Relaxed structures from a DFT study of Cr on Nb's site at the 1/2⟨111⟩ edge dislocation in Nb (Im-3m)

They can include metastable forms and reference structures, such as a clean host or a free molecule. Learned potentials proposed many of the starting structures, and made any amorphous part.

The defect in the dipole's cell (CrNb413, net moment 0.9 μB), relaxed in PBEsol with the first 226 atoms held:
414
Lattice="32.6508 0 0 0.5205 27.8185 -2.6723 0 0 8.0168" pbc="T T T"
Nb 3.41 17.716 -1.375
Nb 6.192 17.789 -1.361
Nb 11.879 22.409 -1.353
Nb 11.954 26.943 -1.353
Nb 9.033 27.004 -1.351
Nb 8.995 17.804 -1.336
Nb 11.789 17.762 -1.32
Nb 6.155 22.422 -1.344
Nb 9.017 22.437 -1.348
Nb 3.171 26.859 -1.346
Nb 6.121 26.969 -1.348
Nb 3.302 5.685 -0.053
Nb 6.39 5.885 -0.086
Nb 3.584 1.307 -0.032
Nb 12.477 1.31 0.004
Nb 6.557 1.438 -0.029
Nb 9.505 1.443 -0.002
Nb 21.5 5.403 -0.008
Nb 27.224 5.407 -0.016
Nb 18.624 5.462 0.002
Nb 30.104 5.469 -0.021
Nb 0.351 5.561 -0.037
Nb 15.724 5.557 0.021
Nb 12.765 5.692 0.037
Nb 21.573 10.046 -0.038
Nb 24.371 10.016 -0.019
Nb 27.172 10.042 0.006
Nb 18.805 10.137 -0.041
Nb 29.946 10.129 0.016
Nb 16.091 10.279 -0.03
Nb 32.67 10.267 0.012
Nb 2.693 10.448 0
Nb 13.425 10.468 -0.014
Nb 5.356 10.669 -0.003
Nb 10.761 10.688 -0.009
Nb 8.059 10.792 -0.005
Nb 2.559 15.285 -0.034
Nb 13.566 15.306 0.016
Nb 5.293 15.411 -0.029
Nb 10.831 15.423 0.014
Nb 8.061 15.461 -0.008
Nb 5.227 20.105 -0.019
Nb 8.063 20.132 -0.009
Nb 10.899 20.116 -0.001
Nb 13.72 20.061 -0.001
Nb 13.863 24.626 -0.031
Nb 5.172 24.683 -0.001
Nb 8.065 24.728 -0.011
Nb 10.952 24.707 -0.021
Nb 9.659 5.895 0.06
Nb 4.67 8.166 1.25
Nb 7.227 8.385 1.241
Nb 32.135 3.3 1.299
Nb 2.482 3.455 1.286
Nb 5.515 3.633 1.29
Nb 8.533 3.694 1.328
Nb 20.587 7.726 1.312
Nb 23.418 7.691 1.316
Nb 26.255 7.699 1.328
Nb 29.085 7.746 1.334
Nb 17.778 7.8 1.318
Nb 31.895 7.833 1.331
Nb 15.009 7.916 1.344
Nb 2.006 7.959 1.305
Nb 17.977 12.588 1.302
Nb 31.684 12.628 1.341
Nb 1.711 12.812 1.332
Nb 15.299 12.77 1.318
Nb 4.395 12.996 1.317
Nb 12.624 12.958 1.338
Nb 7.131 13.103 1.322
Nb 9.905 13.091 1.343
Nb 4.333 17.747 1.3
Nb 7.125 17.8 1.319
Nb 9.928 17.796 1.343
Nb 4.239 22.39 1.33
Nb 7.11 22.431 1.327
Nb 9.97 22.432 1.323
Nb 12.837 22.391 1.317
Nb 4.16 26.903 1.324
Nb 12.938 26.906 1.319
Nb 7.095 26.991 1.324
Nb 10.002 26.994 1.32
Nb 14.587 3.4 1.363
Nb 11.556 3.588 1.361
Nb 12.324 8.103 1.392
Nb 9.76 8.363 1.449
Nb 12.713 17.734 1.354
Nb 1.583 1.199 2.643
Nb 4.579 1.356 2.639
Nb 7.54 1.46 2.65
Nb 31.067 5.497 2.647
Nb 1.327 5.598 2.631
Nb 4.307 5.744 2.611
Nb 7.445 5.911 2.619
Nb 22.504 10.029 2.639
Nb 19.723 10.1 2.63
Nb 16.988 10.227 2.637
Nb 3.465 15.334 2.638
Nb 6.213 15.436 2.649
Nb 11.918 24.685 2.648
Nb 13.477 1.254 2.675
Nb 10.491 1.409 2.674
Nb 19.585 5.438 2.669
Nb 28.182 5.424 2.655
Nb 16.697 5.521 2.687
Nb 13.761 5.641 2.702
Nb 10.708 5.841 2.738
Nb 25.306 10.019 2.662
Nb 28.101 10.064 2.683
Nb 30.86 10.171 2.688
Nb 0.913 10.322 2.68
Nb 14.311 10.4 2.653
Nb 3.578 10.52 2.668
Nb 11.655 10.622 2.663
Nb 6.257 10.727 2.669
Nb 8.96 10.781 2.669
Nb 14.467 15.253 2.684
Nb 11.748 15.392 2.689
Nb 8.987 15.458 2.673
Nb 6.172 20.118 2.656
Nb 9.008 20.131 2.667
Nb 11.842 20.102 2.672
Nb 6.139 24.705 2.668
Nb 9.026 24.729 2.659
Nb 5.519 8.267 3.889
Nb 0.478 3.348 3.967
Nb 15.587 3.345 4.031
Nb 3.492 3.516 3.958
Nb 12.568 3.525 4.036
Nb 6.523 3.672 3.973
Nb 9.539 3.677 4.014
Nb 21.529 7.71 3.985
Nb 24.364 7.689 3.992
Nb 27.2 7.711 4.003
Nb 18.711 7.77 3.987
Nb 30.025 7.771 4.008
Nb 0.172 7.871 3.996
Nb 15.926 7.873 4.006
Nb 2.905 8.016 3.965
Nb 13.208 8.029 4.043
Nb 8.07 8.384 3.988
Nb 16.19 12.708 3.986
Nb 32.579 12.689 4.011
Nb 2.602 12.876 4
Nb 13.518 12.897 4.004
Nb 5.299 13.046 3.986
Nb 8.057 13.111 4.001
Nb 10.819 13.059 4.019
Nb 13.632 17.699 4.026
Nb 5.261 17.772 3.977
Nb 8.06 17.805 4
Nb 10.86 17.782 4.021
Nb 5.198 22.408 4.001
Nb 8.063 22.436 3.999
Nb 10.923 22.423 3.994
Nb 5.144 26.94 3.997
Nb 13.928 26.86 3.991
Nb 8.065 27.003 3.995
Nb 10.976 26.972 3.992
Nb 10.613 8.295 4.126
Nb 14.479 1.197 5.348
Nb 2.585 1.254 5.315
Nb 5.571 1.402 5.312
Nb 11.483 1.362 5.349
Nb 8.523 1.462 5.334
Nb 20.543 5.418 5.339
Nb 29.142 5.445 5.326
Nb 32.032 5.528 5.313
Nb 2.31 5.639 5.299
Nb 5.342 5.82 5.266
Nb 23.437 10.02 5.318
Nb 26.24 10.027 5.343
Nb 20.645 10.069 5.304
Nb 17.893 10.18 5.306
Nb 15.199 10.337 5.321
Nb 1.804 10.383 5.349
Nb 12.541 10.544 5.335
Nb 4.464 10.599 5.34
Nb 9.86 10.743 5.339
Nb 7.158 10.771 5.339
Nb 1.658 15.23 5.313
Nb 4.376 15.377 5.312
Nb 7.136 15.454 5.328
Nb 4.285 20.088 5.324
Nb 7.117 20.128 5.332
Nb 9.954 20.126 5.343
Nb 12.782 20.083 5.344
Nb 4.203 24.656 5.346
Nb 7.102 24.72 5.337
Nb 9.988 24.722 5.328
Nb 12.888 24.658 5.317
Nb 17.661 5.49 5.352
Nb 14.746 5.596 5.37
Nb 11.752 5.76 5.393
Nb 8.58 5.912 5.356
Nb 29.026 10.093 5.359
Nb 31.768 10.217 5.36
Nb 15.363 15.196 5.351
Nb 9.91 15.445 5.353
Nb 12.66 15.353 5.362
Nb 1.477 3.4 6.634
Nb 4.504 3.579 6.631
Nb 3.794 8.084 6.621
Nb 6.368 8.347 6.551
Nb 16.581 3.294 6.699
Nb 13.58 3.459 6.709
Nb 10.547 3.64 6.699
Nb 7.53 3.692 6.659
Nb 19.647 7.746 6.658
Nb 22.473 7.699 6.658
Nb 25.31 7.691 6.669
Nb 28.143 7.726 6.677
Nb 16.848 7.834 6.669
Nb 30.961 7.8 6.679
Nb 1.093 7.912 6.66
Nb 14.101 7.968 6.701
Nb 8.903 8.386 6.742
Nb 17.082 12.647 6.652
Nb 0.82 12.751 6.68
Nb 14.409 12.833 6.669
Nb 3.497 12.938 6.667
Nb 11.725 13.014 6.689
Nb 6.211 13.083 6.66
Nb 8.982 13.107 6.681
Nb 11.458 8.194 6.768
Nb 22.591 17.106 -1.361
Nb 27.972 17.192 -1.351
Nb 19.91 17.299 -1.357
Nb 30.642 17.412 -1.355
Nb 0.674 17.586 -1.371
Nb 23.817 21.953 -1.376
Nb 20.674 22.074 -1.423
Nb 17.681 22.238 -1.391
Nb 14.761 22.343 -1.368
Nb 23.893 26.36 -1.353
Nb 20.933 26.473 -1.37
Nb 17.932 26.641 -1.365
Nb 14.926 26.808 -1.357
Nb 25.279 17.095 -1.347
Nb 17.245 17.503 -1.34
Nb 14.547 17.659 -1.322
Nb 30.079 22.161 -1.291
Nb 33.03 22.281 -1.318
Nb 3.276 22.369 -1.338
Nb 26.836 26.391 -1.322
Nb 29.814 26.541 -1.324
Nb 32.822 26.706 -1.332
Nb 27 21.953 -1.236
Nb 21.835 19.535 -0.161
Nb 19.237 19.812 -0.068
Nb 19.849 24.308 -0.06
Nb 24.353 0.811 -0.009
Nb 21.44 0.858 -0.004
Nb 27.27 0.869 -0.013
Nb 18.484 0.974 -0.005
Nb 30.23 0.988 -0.014
Nb 0.58 1.144 -0.026
Nb 15.483 1.139 0.003
Nb 24.36 5.383 -0.013
Nb 24.382 14.741 -0.018
Nb 21.631 14.784 -0.033
Nb 27.13 14.777 -0.006
Nb 18.931 14.945 -0.02
Nb 29.837 14.92 -0.009
Nb 16.255 15.133 -0.001
Nb 32.518 15.109 -0.024
Nb 24.398 19.595 -0.003
Nb 29.54 19.775 0.046
Nb 32.26 19.935 0
Nb 2.404 20.042 -0.02
Nb 16.513 19.962 -0.023
Nb 25.855 24.089 0.045
Nb 22.868 24.154 -0.039
Nb 28.895 24.264 0.041
Nb 31.92 24.448 0.028
Nb 16.831 24.49 -0.05
Nb 2.245 24.589 0.01
Nb 26.954 19.51 0.124
Nb 21.757 21.976 1.217
Nb 20.502 3.142 1.34
Nb 23.395 3.092 1.328
Nb 26.282 3.107 1.319
Nb 29.188 3.182 1.31
Nb 20.696 12.444 1.296
Nb 23.453 12.377 1.311
Nb 26.217 12.388 1.33
Nb 28.969 12.473 1.345
Nb 23.49 17.099 1.307
Nb 26.174 17.125 1.326
Nb 20.797 17.218 1.317
Nb 28.865 17.264 1.322
Nb 18.134 17.441 1.326
Nb 31.535 17.475 1.313
Nb 1.579 17.634 1.298
Nb 15.454 17.611 1.347
Cr 24.926 22.057 1.33
Nb 18.666 22.193 1.272
Nb 1.351 22.314 1.346
Nb 15.724 22.312 1.295
Nb 21.926 26.413 1.309
Nb 24.872 26.354 1.332
Nb 27.824 26.434 1.347
Nb 18.938 26.579 1.308
Nb 30.815 26.596 1.344
Nb 1.172 26.759 1.335
Nb 15.928 26.753 1.312
Nb 17.571 3.247 1.35
Nb 28.022 22.018 1.417
Nb 31.072 22.206 1.368
Nb 22.69 19.459 2.519
Nb 22.542 14.754 2.645
Nb 19.826 14.881 2.645
Nb 0.761 15.17 2.644
Nb 20.126 19.738 2.581
Nb 17.432 19.919 2.636
Nb 23.905 24.076 2.613
Nb 20.863 24.237 2.608
Nb 17.829 24.434 2.616
Nb 14.846 24.586 2.635
Nb 22.416 0.829 2.667
Nb 25.324 0.817 2.659
Nb 19.475 0.927 2.668
Nb 28.25 0.898 2.658
Nb 31.227 1.038 2.655
Nb 16.485 1.082 2.673
Nb 22.454 5.391 2.663
Nb 25.314 5.386 2.658
Nb 25.297 14.745 2.658
Nb 28.038 14.814 2.669
Nb 30.732 14.984 2.658
Nb 17.147 15.072 2.666
Nb 25.234 19.596 2.681
Nb 30.439 19.839 2.701
Nb 0.534 19.974 2.663
Nb 14.655 20.035 2.666
Nb 3.342 20.068 2.651
Nb 26.889 24.17 2.698
Nb 29.908 24.335 2.707
Nb 32.915 24.501 2.693
Nb 3.225 24.626 2.678
Nb 27.815 19.584 2.782
Nb 22.779 21.924 3.88
Nb 19.664 22.142 3.93
Nb 21.468 3.118 4.008
Nb 24.355 3.087 3.997
Nb 27.245 3.126 3.987
Nb 18.553 3.206 4.018
Nb 30.163 3.216 3.979
Nb 21.611 12.41 3.971
Nb 24.374 12.37 3.99
Nb 27.138 12.406 4.008
Nb 18.879 12.534 3.97
Nb 29.879 12.518 4.017
Nb 21.693 17.149 3.988
Nb 24.387 17.084 3.981
Nb 27.074 17.141 3.995
Nb 29.753 17.342 3.996
Nb 19.023 17.374 3.993
Nb 32.429 17.532 3.98
Nb 16.353 17.56 4.012
Nb 2.491 17.679 3.969
Nb 25.989 21.956 4.036
Nb 32.051 22.247 4.032
Nb 2.313 22.343 4.012
Nb 16.7 22.277 3.958
Nb 13.798 22.369 3.984
Nb 22.911 26.374 3.979
Nb 25.852 26.368 4.014
Nb 19.938 26.522 3.978
Nb 28.817 26.493 4.025
Nb 16.93 26.696 3.981
Nb 31.82 26.654 4.016
Nb 2.172 26.81 4.003
Nb 29.081 22.104 4.059
Nb 23.56 19.468 5.24
Nb 20.995 19.649 5.217
Nb 23.383 0.812 5.341
Nb 26.292 0.837 5.333
Nb 20.462 0.883 5.342
Nb 29.238 0.942 5.332
Nb 17.487 1.026 5.342
Nb 32.229 1.09 5.322
Nb 23.407 5.384 5.333
Nb 26.268 5.395 5.328
Nb 23.462 14.737 5.324
Nb 20.724 14.824 5.312
Nb 26.216 14.75 5.332
Nb 28.941 14.859 5.34
Nb 18.039 15.011 5.332
Nb 31.624 15.049 5.325
Nb 18.341 19.872 5.292
Nb 1.466 20.011 5.329
Nb 15.587 20.002 5.331
Nb 24.878 24.126 5.336
Nb 21.874 24.186 5.283
Nb 18.84 24.377 5.283
Nb 15.837 24.54 5.301
Nb 26.082 19.485 5.439
Nb 28.657 19.697 5.419
Nb 31.342 19.893 5.359
Nb 27.883 24.21 5.387
Nb 30.913 24.397 5.379
Nb 1.257 24.546 5.36
Nb 31.146 3.255 6.647
Nb 22.532 12.389 6.649
Nb 19.784 12.485 6.641
Nb 22.431 3.101 6.676
Nb 25.317 3.095 6.666
Nb 19.528 3.173 6.687
Nb 28.213 3.152 6.656
Nb 25.298 12.374 6.669
Nb 28.056 12.434 6.686
Nb 30.782 12.571 6.689

The defect in the dipole's cell (CrNb413), relaxed in PBEsol with the first 230 atoms held:
414
Lattice="32.6508 0 0 0.5205 27.8185 -2.6723 0 0 8.0168" pbc="T T T"
Nb 25.284 17.039 -1.354
Nb 22.582 17.095 -1.353
Nb 23.793 21.912 -1.389
Nb 20.648 22.086 -1.402
Nb 17.668 22.239 -1.383
Nb 23.89 26.363 -1.35
Nb 20.927 26.477 -1.362
Nb 17.927 26.644 -1.361
Nb 14.924 26.809 -1.356
Nb 19.906 17.304 -1.349
Nb 17.246 17.505 -1.334
Nb 26.84 26.405 -1.327
Nb 3.302 5.685 -0.053
Nb 6.39 5.885 -0.086
Nb 21.847 19.557 -0.133
Nb 19.237 19.814 -0.052
Nb 19.835 24.319 -0.05
Nb 24.354 0.816 -0.009
Nb 21.44 0.858 -0.006
Nb 27.271 0.87 -0.011
Nb 18.482 0.978 -0.004
Nb 15.481 1.141 0.003
Nb 12.477 1.31 0.004
Nb 21.5 5.403 -0.008
Nb 24.36 5.384 -0.013
Nb 27.224 5.407 -0.016
Nb 18.624 5.462 0.002
Nb 30.104 5.469 -0.021
Nb 0.351 5.561 -0.037
Nb 15.724 5.557 0.021
Nb 12.765 5.692 0.037
Nb 21.573 10.046 -0.038
Nb 24.371 10.016 -0.019
Nb 27.172 10.042 0.006
Nb 18.805 10.137 -0.041
Nb 29.946 10.129 0.016
Nb 16.091 10.279 -0.03
Nb 13.425 10.468 -0.014
Nb 24.377 14.71 -0.019
Nb 21.621 14.776 -0.034
Nb 27.14 14.761 -0.001
Nb 18.927 14.946 -0.017
Nb 16.256 15.135 0.001
Nb 24.396 19.438 -0.031
Nb 25.882 24.14 0.009
Nb 22.866 24.154 -0.032
Nb 16.822 24.494 -0.044
Nb 9.659 5.895 0.06
Nb 4.67 8.166 1.25
Nb 7.227 8.385 1.241
Nb 20.5 3.145 1.339
Nb 23.394 3.094 1.328
Nb 26.281 3.11 1.319
Nb 17.57 3.249 1.349
Nb 29.187 3.184 1.31
Nb 32.135 3.3 1.299
Nb 2.482 3.455 1.286
Nb 5.515 3.633 1.29
Nb 8.533 3.694 1.328
Nb 20.587 7.726 1.312
Nb 23.418 7.691 1.316
Nb 26.255 7.699 1.328
Nb 29.085 7.746 1.334
Nb 17.778 7.8 1.318
Nb 31.895 7.833 1.331
Nb 15.009 7.916 1.344
Nb 2.006 7.959 1.305
Nb 20.691 12.442 1.295
Nb 23.449 12.367 1.309
Nb 26.223 12.377 1.333
Nb 28.975 12.471 1.346
Nb 17.977 12.588 1.302
Nb 15.299 12.77 1.318
Nb 23.482 17.05 1.316
Nb 26.185 17.077 1.317
Nb 20.791 17.225 1.321
Nb 18.135 17.444 1.333
Nb 24.929 21.908 1.348
Nb 21.684 22.006 1.252
Nb 18.651 22.197 1.285
Nb 21.92 26.427 1.311
Nb 24.873 26.358 1.333
Nb 27.831 26.449 1.347
Nb 18.929 26.586 1.311
Nb 15.924 26.755 1.314
Nb 14.587 3.4 1.363
Nb 11.556 3.588 1.361
Nb 12.324 8.103 1.392
Nb 9.76 8.363 1.449
Nb 22.695 19.476 2.53
Nb 31.067 5.497 2.647
Nb 1.327 5.598 2.631
Nb 4.307 5.744 2.611
Nb 7.445 5.911 2.619
Nb 22.504 10.029 2.639
Nb 19.723 10.1 2.63
Nb 16.988 10.227 2.637
Nb 22.532 14.739 2.639
Nb 19.82 14.884 2.649
Nb 20.125 19.745 2.602
Nb 17.428 19.921 2.644
Nb 20.848 24.253 2.623
Nb 17.82 24.44 2.623
Nb 22.415 0.834 2.666
Nb 25.322 0.824 2.663
Nb 19.474 0.93 2.667
Nb 28.252 0.904 2.662
Nb 16.484 1.085 2.673
Nb 13.477 1.254 2.675
Nb 19.585 5.438 2.669
Nb 22.454 5.392 2.662
Nb 25.314 5.388 2.658
Nb 28.182 5.424 2.655
Nb 16.697 5.521 2.687
Nb 13.761 5.641 2.702
Nb 10.708 5.841 2.738
Nb 25.306 10.019 2.662
Nb 28.101 10.064 2.683
Nb 30.86 10.171 2.688
Nb 14.311 10.4 2.653
Nb 11.655 10.622 2.663
Nb 25.303 14.714 2.66
Nb 17.146 15.073 2.667
Nb 25.23 19.433 2.723
Nb 23.873 24.131 2.653
Nb 26.89 24.174 2.693
Nb 5.519 8.267 3.889
Nb 22.733 21.94 3.919
Nb 21.468 3.121 4.008
Nb 24.356 3.092 3.997
Nb 27.246 3.13 3.988
Nb 18.552 3.208 4.018
Nb 30.165 3.218 3.98
Nb 0.478 3.348 3.967
Nb 15.587 3.345 4.031
Nb 12.568 3.525 4.036
Nb 6.523 3.672 3.973
Nb 9.539 3.677 4.014
Nb 21.529 7.71 3.985
Nb 24.364 7.689 3.992
Nb 27.2 7.711 4.003
Nb 18.711 7.77 3.987
Nb 30.025 7.771 4.008
Nb 0.172 7.871 3.996
Nb 15.926 7.873 4.006
Nb 2.905 8.016 3.965
Nb 13.208 8.029 4.043
Nb 8.07 8.384 3.988
Nb 21.606 12.408 3.969
Nb 24.373 12.36 3.989
Nb 27.144 12.4 4.012
Nb 18.876 12.534 3.97
Nb 16.19 12.708 3.986
Nb 24.383 17.029 3.989
Nb 21.682 17.154 3.994
Nb 19.022 17.378 4
Nb 16.354 17.561 4.016
Nb 19.643 22.148 3.95
Nb 16.693 22.278 3.967
Nb 22.907 26.388 3.986
Nb 25.856 26.374 4.014
Nb 19.931 26.53 3.982
Nb 16.925 26.699 3.984
Nb 10.613 8.295 4.126
Nb 26.003 21.923 4.066
Nb 23.555 19.439 5.239
Nb 20.999 19.66 5.246
Nb 23.385 0.819 5.338
Nb 26.294 0.843 5.334
Nb 20.46 0.89 5.339
Nb 29.24 0.946 5.333
Nb 17.484 1.03 5.343
Nb 14.479 1.197 5.348
Nb 20.543 5.418 5.339
Nb 23.407 5.386 5.333
Nb 26.268 5.395 5.329
Nb 29.142 5.445 5.326
Nb 32.032 5.528 5.313
Nb 2.31 5.639 5.299
Nb 5.342 5.82 5.266
Nb 23.437 10.02 5.318
Nb 26.24 10.027 5.343
Nb 20.645 10.069 5.304
Nb 17.893 10.18 5.306
Nb 15.199 10.337 5.321
Nb 12.541 10.544 5.335
Nb 23.452 14.719 5.317
Nb 26.226 14.729 5.34
Nb 20.717 14.826 5.315
Nb 18.036 15.011 5.334
Nb 18.34 19.873 5.304
Nb 24.876 24.126 5.34
Nb 21.859 24.197 5.301
Nb 18.825 24.383 5.294
Nb 15.83 24.543 5.306
Nb 17.661 5.49 5.352
Nb 14.746 5.596 5.37
Nb 11.752 5.76 5.393
Nb 8.58 5.912 5.356
Nb 29.026 10.093 5.359
Nb 31.768 10.217 5.36
Nb 26.088 19.455 5.444
Nb 31.147 3.257 6.648
Nb 1.477 3.4 6.634
Nb 3.794 8.084 6.621
Nb 6.368 8.347 6.551
Nb 22.526 12.383 6.646
Nb 19.78 12.485 6.64
Nb 22.432 3.104 6.676
Nb 25.318 3.097 6.667
Nb 19.529 3.174 6.687
Nb 28.215 3.155 6.657
Nb 16.581 3.294 6.699
Nb 13.58 3.459 6.709
Nb 10.547 3.64 6.699
Nb 7.53 3.692 6.659
Nb 19.647 7.746 6.658
Nb 22.473 7.699 6.658
Nb 25.31 7.691 6.669
Nb 28.143 7.726 6.677
Nb 16.848 7.834 6.669
Nb 30.961 7.8 6.679
Nb 1.093 7.912 6.66
Nb 14.101 7.968 6.701
Nb 8.903 8.386 6.742
Nb 25.299 12.364 6.67
Nb 28.062 12.431 6.688
Nb 17.082 12.647 6.652
Nb 14.409 12.833 6.669
Nb 11.458 8.194 6.768
Nb 27.984 17.198 -1.358
Nb 30.645 17.42 -1.368
Nb 0.683 17.598 -1.376
Nb 3.421 17.73 -1.375
Nb 14.756 22.343 -1.362
Nb 11.95 26.94 -1.354
Nb 6.121 26.959 -1.351
Nb 9.027 26.996 -1.354
Nb 14.544 17.659 -1.318
Nb 8.982 17.812 -1.326
Nb 11.782 17.768 -1.313
Nb 6.166 17.854 -1.325
Nb 27.054 21.977 -1.278
Nb 30.11 22.166 -1.316
Nb 3.292 22.347 -1.342
Nb 33.055 22.272 -1.329
Nb 6.126 22.351 -1.305
Nb 9 22.425 -1.337
Nb 11.871 22.404 -1.346
Nb 29.827 26.547 -1.328
Nb 32.833 26.706 -1.333
Nb 3.176 26.849 -1.346
Nb 30.235 0.991 -0.014
Nb 0.585 1.142 -0.025
Nb 3.587 1.303 -0.031
Nb 6.557 1.435 -0.031
Nb 9.504 1.441 -0.003
Nb 32.67 10.269 0.013
Nb 2.694 10.452 0.001
Nb 5.356 10.673 -0.002
Nb 10.76 10.69 -0.01
Nb 8.058 10.796 -0.006
Nb 29.845 14.926 -0.015
Nb 32.523 15.12 -0.028
Nb 2.566 15.302 -0.032
Nb 13.563 15.309 0.017
Nb 5.292 15.428 -0.027
Nb 10.822 15.432 0.017
Nb 8.05 15.478 -0.009
Nb 29.544 19.785 0.02
Nb 32.276 19.938 -0.017
Nb 2.482 20.037 -0.028
Nb 16.508 19.963 -0.016
Cr 5.224 20.108 -0.017
Nb 7.984 20.128 0
Nb 10.883 20.116 0.01
Nb 13.716 20.061 0.003
Nb 28.917 24.283 0.026
Nb 31.943 24.45 0.018
Nb 2.264 24.575 0.009
Nb 13.858 24.624 -0.03
Nb 5.172 24.668 -0.001
Nb 8.05 24.71 -0.012
Nb 10.939 24.698 -0.019
Nb 26.944 19.524 0.101
Nb 31.686 12.633 1.341
Nb 1.714 12.82 1.333
Nb 4.395 13.005 1.319
Nb 12.621 12.962 1.338
Nb 7.129 13.114 1.32
Nb 9.902 13.095 1.341
Nb 28.872 17.276 1.314
Nb 31.537 17.486 1.299
Nb 1.588 17.642 1.289
Nb 4.354 17.81 1.27
Nb 7.11 17.816 1.323
Nb 9.913 17.807 1.347
Nb 1.37 22.303 1.331
Nb 4.265 22.322 1.293
Nb 15.72 22.312 1.303
Nb 7.095 22.412 1.33
Nb 9.953 22.42 1.326
Nb 12.829 22.388 1.322
Nb 30.829 26.601 1.343
Nb 1.185 26.756 1.336
Nb 4.162 26.894 1.327
Nb 12.933 26.902 1.319
Nb 7.092 26.98 1.321
Nb 9.998 26.989 1.318
Nb 15.452 17.613 1.35
Nb 12.707 17.738 1.36
Nb 28.098 22.055 1.376
Nb 31.097 22.206 1.35
Nb 1.586 1.196 2.644
Nb 4.58 1.351 2.639
Nb 7.538 1.456 2.648
Nb 0.766 15.178 2.642
Nb 3.47 15.35 2.639
Nb 6.207 15.453 2.648
Nb 0.552 19.974 2.639
Nb 3.357 20.064 2.639
Nb 6.14 20.116 2.605
Nb 14.839 24.586 2.638
Nb 31.233 1.039 2.654
Nb 10.489 1.405 2.674
Nb 0.914 10.325 2.681
Nb 3.579 10.524 2.669
Nb 6.256 10.73 2.668
Nb 8.959 10.784 2.667
Nb 28.049 14.808 2.668
Nb 30.738 14.992 2.651
Nb 14.463 15.255 2.685
Nb 11.742 15.398 2.692
Nb 8.98 15.465 2.676
Nb 27.787 19.625 2.743
Nb 30.44 19.846 2.677
Nb 14.649 20.034 2.673
Nb 8.994 20.13 2.674
Nb 11.834 20.102 2.679
Nb 29.931 24.344 2.698
Nb 32.937 24.5 2.685
Nb 3.238 24.61 2.675
Nb 6.132 24.688 2.666
Nb 9.016 24.722 2.662
Nb 11.91 24.681 2.65
Nb 3.492 3.514 3.958
Nb 29.885 12.52 4.018
Nb 32.581 12.694 4.011
Nb 2.604 12.88 4.001
Nb 13.517 12.899 4.004
Nb 5.299 13.054 3.987
Nb 8.055 13.116 4
Nb 10.816 13.064 4.017
Nb 27.089 17.132 3.986
Nb 29.758 17.353 3.982
Nb 32.435 17.543 3.968
Nb 2.506 17.691 3.961
Nb 13.627 17.702 4.031
Nb 5.259 17.783 3.979
Nb 8.04 17.818 4.011
Nb 10.846 17.789 4.028
Nb 29.113 22.118 4.036
Nb 32.082 22.243 4.018
Nb 2.337 22.328 3.998
Nb 5.196 22.394 4.002
Nb 8.041 22.421 4.009
Nb 10.906 22.418 4.001
Nb 13.791 22.368 3.989
Nb 28.828 26.497 4.018
Nb 31.831 26.654 4.013
Nb 2.181 26.808 4.002
Nb 5.145 26.933 3.996
Nb 13.925 26.858 3.991
Nb 8.061 26.999 3.994
Nb 10.97 26.967 3.991
Nb 32.232 1.092 5.322
Nb 2.587 1.25 5.315
Nb 5.571 1.399 5.31
Nb 11.481 1.359 5.348
Nb 8.521 1.458 5.331
Nb 4.465 10.602 5.341
Nb 9.859 10.745 5.338
Nb 7.157 10.775 5.338
Nb 28.95 14.865 5.335
Nb 31.629 15.055 5.32
Nb 1.661 15.239 5.311
Nb 4.381 15.393 5.316
Nb 7.131 15.47 5.33
Nb 31.35 19.895 5.34
Nb 1.481 20.008 5.319
Nb 15.583 20.001 5.338
Nb 7.099 20.125 5.345
Nb 4.209 24.64 5.349
Nb 7.093 24.702 5.339
Nb 9.977 24.715 5.331
Nb 12.881 24.655 5.318
Nb 1.805 10.385 5.35
Nb 15.361 15.197 5.351
Nb 12.654 15.358 5.364
Nb 9.902 15.452 5.356
Nb 28.657 19.713 5.384
Nb 4.311 20.086 5.375
Nb 9.935 20.125 5.361
Nb 12.775 20.084 5.352
Nb 27.903 24.223 5.37
Nb 30.938 24.401 5.367
Nb 1.275 24.545 5.353
Nb 4.505 3.577 6.63
Nb 30.788 12.574 6.689
Nb 0.822 12.755 6.681
Nb 3.499 12.949 6.669
Nb 11.722 13.017 6.688
Nb 6.212 13.092 6.659
Nb 8.979 13.114 6.679
